V_GaH_3 near the interface of amorphous SiO2 on amorphous InGaZnO4 (2.6 Å into the a-InGaZnO4 from interface 1) was studied in HSE06 hybrid DFT (remark: one site in one model; the defect moves or rebonds away from this site; includes a wider rearrangement of the stack; an unsure charge correction; the passivant doesn't stay bonded at the defect; not checked against measurements), where its binding energy (positive if bound) relative to 3 free H atoms (Fermi level at the VBM of amorphous InGaZnO4) equals 15.63 eV. The V_B–Be_B complex in h-boron nitride (space group P63/mmc) (at the measured lattice, charge -1, spin 1/2, about C1 symmetry, nucleus: B with 3 N at 1.39 to 1.44 Å, 1.41 Å from the atom with the most spin) was studied in DD-PBE0 on HSE06 geometries, where its isotropic ¹¹B hyperfine coupling a equals -12.3 MHz, its axial ¹¹B hyperfine coupling b (A∥ = a + 2b) equals 5.85 MHz, its quadrupole coupling eQVzz/h of ¹¹B equals 3.70 MHz and its net spin on the atom (in its Voronoi cell) equals 0.004 electrons. The removal of one surface atom as H2O(g) on hydroxyl-covered (111) facet of bixbyite-structured Y2O3 carrying 3.1 bridged OH groups per square nanometer, after taking up 3.1 HCl per square nanometer (1.94 nm² surface cell) was studied in HSE06//r2SCAN+rVV10 (remark: not checked against measurements; a rebuilt layer, which a real surface needn't reach; an upper bound), where its removal energy (at the easiest site found, with any ligands taken from the surface) equals 0.80 eV. The etch reaction ScF3(s) + H2O(g) → ScF2(OH)(g) + HF(g) of ScF3 (bulk) (space group Pm-3m) was studied in ωB97M-V//r2SCAN+rVV10 (remark: only r2SCAN+rVV10 has a lab check's verdict), where its overall reaction energy per atom removed equals 4.34 eV.